We ran DFT-PBEsol on a neutral iridium vacancy defect (Vac_Ir) in Mg₄IrRh₃ in R3̄m (supercell size: 32 atoms) and found that its density of states within about 0.4 eV of the Fermi level is 0.811 states/eV per atom.
When S substituting for C in Hf3AlC in Cmcm (1 in 6) is calculated with BEEF-vdW, the density of states within about 0.4 eV of the Fermi level is 0.568 states/eV per atom.
We ran vdW-DF2 on iron on the platinum site (Fe_Pt) in PtAg₃ in Pm3̄m (site fraction 1/8) and found that its density of states within about 0.4 eV of the Fermi level is 0.412 states/eV per atom, its spin polarisation near the Fermi level is -33.62 %, its net spin moment of the cell is 2.869 μB and its largest spin moment on one atom is 2.927 μB.
We ran DFT-r2SCAN on a neutral ruthenium vacancy defect (Vac_Ru) in NbRu₂Fe in Fm3̄m (supercell size: 32 atoms) and found that its density of states within about 0.4 eV of the Fermi level is 0.485 states/eV per atom, its spin polarisation near the Fermi level is -20.33 %, its net spin moment of the cell is 36.19 μB and its largest spin moment on one atom is 3.419 μB.
When Ca₅Zn₃ in Fmmm is calculated with HSEsol+SOC, the density of states within about 0.4 eV of the Fermi level is 0.672 states/eV per atom.
We ran DFT (LDA) on germanium on the aluminum site (Ge_Al) (12-fold site) in Mn₂CoAl₃ in P4/mmm (site fraction 1/12) and found that its density of states within about 0.4 eV of the Fermi level is 0.526 states/eV per atom, its spin polarisation near the Fermi level is -29.99 %, its net spin moment of the cell is 18.26 μB and its largest spin moment on one atom is 2.423 μB.
We ran DFT (LDA) on aluminum on the germanium site (Al_Ge) (site 1 of 2) in ordered Y₄Ge₂.₅Sn₀.₅ in I4̄ (20% Al-doped) and found that its density of states within about 0.4 eV of the Fermi level is 0.588 states/eV per atom.
When a neutral aluminum vacancy defect (Vac_Al) in Zr₅AlC₂ in P6̄m2 (supercell size: 32 atoms) is calculated with DFT-r2SCAN, the density of states within about 0.4 eV of the Fermi level is 0.564 states/eV per atom.